DFT results

| crystal | space group | system | theory | remark | transition level above valence band (+1/0) [eV] | transition level below conduction band (+1/0) [eV] |
|---|---|---|---|---|---|---|
| CsMgH3 | R-3m | H vacancy, site 18h at 0.14 0.86 0.56 | r²SCAN with HSE06 band edges | further charges may be stable | 2.87 | 0.80 |